Simulation summary

Crystal, Symmetry, Method, Remark, Energy of mixing from NbC and NbSi in the Fm-3m structure [meV/atom]
cubic Nb4Si3C, "Pm-3m, cubic", DFT (PBE), doubtful: the cell and its end members may not have kept one structure, 277.7